First-principles data

compound	space group	system	theory	remark	result
Cu4MgY	F-43m	relaxed using the r2SCAN functional	LAK	-	mean Fermi velocity v_F 5.75 ×10⁵ m/s
fluorinated alpha-Al2O3(0001), 10.2 F/nm²	-	reaction Al* + 3 F* + 2 NH3(g) → Al vacancy + AlF3(NH3)2(g) at a top Al atom (originally bonded to 3 F and 3 O), restructured surface, 1.37 nm² supercell	ωB97M-V//r2SCAN+rVV10	not checked against measurements; the starting site has a lower form; the surface has many rebuilt forms, and lower ones may exist	energy change of the overall reaction per etched atom 1.87 eV
aluminum antimonide (AlSb)	F-43m	coherent twin interface on the (111) plane, rotational twin, free-electron concentration 10×10²⁰ cm⁻³	r2SCAN	-	dilatation normal to the fault plane 0.00 angstrom
the gas-phase dissociative electron attachment e⁻ + IrO2Br → IrOBr + O⁻	-	-	B2GP-PLYP-D3(BJ)//ωB97X-D3(BJ)	not checked against measurements	thermodynamic threshold energy at 0 K 3.84 eV
Ru(0001) with a quarter monolayer of atomic oxygen adsorbed at hcp hollows in a (2×2) arrangement	-	Cl atom (in Cl3OW; bonded to W, and to Ru of the surface; one of 2 alike) of reacted WOCl4 (split into Cl3OW (on O and Ru) and Cl (on Ru)), adsorption density 0.99 nm⁻²	r2SCAN ΔSCF on r2SCAN+rVV10 geometries	not checked against measurements; other products may be lower	Cl 2p3/2 XPS chemical shift referenced to Cl bonded to W in the free WOCl4 molecule after addition of the adsorbate-free surface's work function -2.27 eV; Cl 2p3/2 CLS in the initial-state approximation, relative to Cl bonded to W in gas-phase WOCl4, after addition of the adsorbate-free slab's work function 0.10 eV; final-state effect on the Cl 2p3/2 core-electron binding energy shift from Cl bonded to W in gaseous WOCl4, with energy scales aligned by adding the adsorbate-free surface's work function -2.37 eV
RhCl(CO)2(ads) → RhCl(CO)(ads) + CO(ads) on B-covered Rh(111), initial B coverage 23.8 atoms nm⁻²	-	supercell area of 1.01 nm²	harmonic transition-state theory on r2SCAN+rVV10//rev-vdW-DF2	the same calculation in rev-vdW-DF2 missed its lab check on clean surfaces' barriers; the surface itself rearranges; an adsorbed state may be short-lived; it may split as it lands; the layer has a lower arrangement that the search missed; the barrier may be too high, as the path starts above the reactants' lowest state; the layer rearranges into a lower form than its reference; the slab's lower magnetic state isn't used; may be too fast, as any rise to the separated fragments isn't counted	log10 k_fwd (s⁻¹) at 200 °C 3.6; log10 k_fwd (s⁻¹) at 300 °C 5.2; log10 k_fwd (s⁻¹) at 400 °C 6.3
the reaction Mo(NH)Cl3* → MoCl3* + NH* on Mo/N-terminated β-Mo2N(001)	-	-	harmonic transition-state theory on optB88-vdW//rev-vdW-DF2	the same calculation in rev-vdW-DF2 missed its lab check on barriers; the program warned about an electronic state; a much lower path may exist	log10 k_fwd (s⁻¹) at 200 °C -0.6; log10 k_fwd (s⁻¹) at 300 °C 1.7; log10 k_fwd (s⁻¹) at 400 °C 3.4
monoclinic hafnium oxide	-	In atom occupying a Hf lattice site, spin magnetic moments of 2 and 1 μB in charge states +1 and 0, respectively	HSE06 + one-dimensional multiphonon theory	the same atoms are lower as another defect; the host also self-traps holes; from an extrapolated curve; near or past the s-wave limit, so it only shows fast capture; such values missed their lab check badly, and real capture can be far faster	direct NMP hole capture cross section, 300 K, charge state 0 1.1e-15 cm²; direct NMP hole capture cross section, 150 K, charge state 0 2.6e-16 cm²; direct NMP hole capture cross section, 450 K, charge state 0 2.2e-15 cm²; direct multiphonon rate coefficient for hole capture at T = 300 K into the defect with initial charge q = 0 7.3e-09 cm³/s; activation energy of the hole capture cross section near 300 K for charge state 0 0.05 eV
gas-phase reaction CoCl2(NMe3) → CoCl2 + NMe3	-	-	r2SCAN-D4//PBE0-D3(BJ)	this method missed its lab check	BDE_298 122.2 kJ/mol
electron-impact cracking of GeF2Br2 gas to GeF2Br⁺ + Br + 2e⁻	-	-	B2GP-PLYP-D3(BJ)//ωB97X-D3(BJ)	not checked against measurements	thermodynamic threshold energy at 0 K 12.42 eV
(101) face of alpha-cristobalite SiO2 carrying 4.9 hydroxyls per square nanometre as single silanols	-	C atom (in a molecule with no bond to the surface; bonded to H, 2 C and Ru; C-C 1.44 to 1.52 Å, C-Ru 2.16 Å; one of 4 alike) of intact adsorbed (benzene)(1,3-cyclohexadiene)ruthenium, adsorption density 0.61 nm⁻²	PBEsol ΔSCF on r2SCAN+rVV10 geometries	not checked against measurements	core-level C 1s binding-energy shift (relative to C bonded to H, 2 C and Ru in gaseous Ru(C6H6)(chd), 1.43, 1.52 and 2.16 Å from its heavy neighbours) 0.20 eV
gas-phase reaction Li(Me-amd) + H2O → Li(OH) + HMe-amd	-	Me-amd: N,N'-dimethylacetamidinato	r2SCAN-D4//PBE0-D3(BJ)	not checked against measurements; the saddle lies below the separated products; the reactants first form a complex; the barrier from the reactants' complex may be much higher	H_TS − ΣH(separated reactants) at 298 K, one step -73.7 kJ/mol
the aqueous cleavage of the Si-O bond of Si(OH)2F-OSiH3 (a cluster model of SiO2) by water (helped by H2SO4)	-	3 further explicit waters, etchant at 1 mol/L, its parts already together, associative path	ωB97M-V/SMD//B3LYP-D4	this method missed its lab check	free energy of the pre-reaction complex with respect to the isolated reactants at 25 °C 20.6 kJ/mol; Gibbs energy of activation Δ‡G for TS1 measured from the isolated reactants (formation of the Si-O bond, 25 °C) 51.7 kJ/mol; Gibbs free energy at 25 °C of adduct intermediate Int1 referenced to the infinitely separated reactants 40.9 kJ/mol; Gibbs energy ΔG of transition state 2 (transfer of hydrogen) relative to the infinitely separated reactants at 25 °C 62.1 kJ/mol; Gibbs free energy change from the separated reactants to the second intermediate, an adduct, at 25 °C 61.1 kJ/mol; ΔG(INT3, adduct) vs. separated reactants at 25 °C 60.7 kJ/mol
Ag impurity in the bcc-Mo Σ3(110) twist GB	-	one solute per 0.84 nm² of boundary area	r2SCAN	only its sign was checked against measurements	change in ideal work of separation per segregant atom, Rice-Wang thermodynamic model, segregant remaining at its as-fractured site (negative if embrittling) -1.31 eV; W_sep(segregated) − W_sep(clean), as-cleaved solute position -0.25 J/m²
gas-phase ion-pair dissociation e⁻ + NH2OH → H2NO⁺ + H⁻ + e⁻	-	parent molecule: hydroxylamine	B2GP-PLYP-D3(BJ)//ωB97X-D3(BJ)	not checked against measurements	thermodynamic threshold energy at 0 K 11.77 eV
transition state of the gas-phase reaction Ru(tmm)(CO)2 + Si(CH3)(OSiH3)3 → Ru(Si(OSiH3)3)(CH3)(tmm)(CO)2	-	singlet path; second reactant: a molecular model of a methyl; surface modeled: a low-k organosilicate; tmm: trimethylenemethane	ωB97X-D3(BJ)	-	absolute frequency of the imaginary mode 163 1/cm; net Hirshfeld charge on the first reactant moiety 0.15 e
amorphous InGaZnO4 of low density (5.24 g/cm³)	-	O atom (bonded to 1 In, 1 Ga and 1 Zn at 1.84 to 2.07 Å), defect-free, quenched sample 8	r2SCAN	such values missed their lab check; a learned potential made the glass	C_Q (e²qQ/h) of ¹⁷O 4.70 MHz; quadrupolar asymmetry parameter η_Q 0.81
cubic yttrium oxide	-	Si atom occupying an Y lattice site next to an O interstitial, q = -1, 6-fold coordinated Y site, host Y–O bond lengths 2.25–2.33 Å	r2SCAN	such values missed their lab check, which had only other elements	initial-state Y 3d core-level binding energy shift relative to the pristine crystal for an atom 4.6 Å from the defect center -0.52 eV
Ir single atom + V_S(top) in free-standing 1H-TaS2 monolayer	-	-	RPBE on rev-vdW-DF2 geometries	not checked against measurements; from below, a trap on the path costs more to leave	through-sheet diffusion barrier from above, starting at the landing site 2.42 eV; out-of-plane diffusion barrier across the sheet from the bottom side, from the landing site 1.00 eV
CaTiO3 (perovskite)	-	film orientation (110), biaxial strain -2%, space group Pnma (No. 62)	r2SCAN+rVV10	not checked against measurements	average Ca bond length 2.432 angstrom; minimum Ca bond distance d_min 2.298 angstrom; effective CN of Ca atoms 7.6; max. Ca displacement from ideal site 0.27 angstrom; average Ti bond length 1.944 angstrom; minimum Ti bond distance d_min 1.919 angstrom
amorphous WO3 with 4.1 OH per nm² (a model of tungsten's native oxide)	-	reaction O-H* + MoOCl4 → O-MoCl4(OH)*, 1.46 nm² cell	r2SCAN+rVV10	this method missed its lab check on barriers; one patch of a glass that a learned potential made; other bonds change too; the saddle may be that of another motion	activation energy E_a referenced to the adsorbed state 0.97 eV; E_TS relative to the separated reactants -0.01 eV
gas-phase reaction Sb(NEtMe)3 → Sb(NEtMe)2 + NEtMe	-	-	a collision-limit estimate on ωB97M(2)//PBE0-D3(BJ)	not checked against measurements	maximum possible log10 k∞ at 200 °C, k∞ in s⁻¹ -5.2; maximum possible log10 k∞ at 300 °C, k∞ in s⁻¹ -0.6; maximum possible log10 k∞ at 400 °C, k∞ in s⁻¹ 2.6
tetragonal (P42/nmc) HfO2 with Al on 3.12% of the cation sites and Nb on 3.12% of the cation sites	-	stress-free, one quasi-random Hf30AlNbO64 cell	r2SCAN+rVV10	the tetragonal cell is distorted, and is tetragonal only on average; the cell is held, and may deform if free	effective polar phonon frequency 191 1/cm
amorphous HfF4	-	reaction Hf* + 4 F* + 2 HBr(g) → Hf vacancy + HfF2Br2(g) + 2 HF(g) at a top Hf atom (originally bonded to 6 F), 1.39 nm² cell	RPBE//r2SCAN+rVV10	r2SCAN+rVV10 missed its lab check on which materials etch; one site of one small amorphous model	energy change of the overall reaction per etched atom 1.16 eV
W/W via interface, bcc (110) on both sides, with 12.3 C atoms/nm² at the interface	-	bottom-to-top order, close-packed directions parallel	r2SCAN	an idealized interface	carbon net Bader charge per unit area -18.1 e/nm²
Al/Sc-terminated Al3Sc(111) with one Sc atom 0.2 Å below the surface replaced by Ge	-	-	RPBE on rescaled rev-vdW-DF2 geometries	the same calculation in rev-vdW-DF2 missed its lab check on pure metals	E_sub (Ge replacing Sc, solid Ge and Sc as references) 1.89 eV; E_seg (vs. equivalent site 4.9 Å deep, negative when this site is preferred) -0.94 eV
gaseous HfH3(SH)	-	name: trihydrido(sulfanyl)hafnium	ωB97M-V//ωB97X-D3(BJ)	not checked against measurements	ionisation energy (vertical) 10.49 eV; adiabatic ionization energy (AIE) including structural rearrangement of the cation 8.91 eV; vertical electron affinity (VEA) 0.44 eV; adiabatic electron affinity E_ea 0.76 eV; vertical detachment energy (VDE) of the anion 1.12 eV
Al7ScN8	Cm	W atom occupying a Sc lattice site, ordered compound, μ_i set to the pure elements	r2SCAN with HSE06 band edges	not checked against measurements	defect formation energy E^f for a mid-gap Fermi level 4.79 eV; favored charge state for the Fermi level at the gap center 1 e
body-centered cubic niobium	-	interstitial H diffusion, path: the lowest for long-range travel	RPBE	an unconfirmed saddle; the same calculation in PBEsol missed its lab check	lowest principal value of the elastic dipole difference, saddle point minus orientation-averaged ground state (positive = expansive) -1.5 eV; intermediate principal value of the saddle-point elastic dipole tensor relative to the orientation-averaged ground state (positive = expansive) -0.1 eV; largest principal value of the saddle-point elastic dipole tensor relative to the orientationally averaged ground-state dipole tensor (positive for lattice expansion) 1.8 eV
indium zinc oxide (amorphous, 1 In per 2 Zn)	-	O atom (bonded to 3 In and 1 Zn; 3.02 Å from the defect) at interstitial H (charge -1; as H on metal; nearest metals Zn at 1.5 Å, In at 2.2 Å, Zn at 2.5 Å, In at 2.6 Å and Zn at 2.8 Å)	LAK on r2SCAN geometries	such values missed their lab check; a learned potential made the glass; usually not the lowest form at this charge; includes a lasting rearrangement of the glass	C_Q (e²qQ/h) of ¹⁷O -2.22 MHz
atomic F adsorbed on bare Si(100), with buckled dimers (p(2×2))	-	coverage 0.85 per nm²	ωB97M-V//r2SCAN+rVV10	the same calculation in r2SCAN+rVV10 missed its lab check	binding energy to the surface (negative if bound) -5.55 eV; E_ad referenced to 0.5 F2 -4.74 eV
gas-phase dissociative ionization e⁻ + FeCp(CO)2 → Fe(CO)2⁺ + Cp + 2 e⁻	-	-	PBE0-D3(BJ)//ωB97X-D3(BJ)	not checked against measurements	thermodynamic threshold energy at 0 K 10.24 eV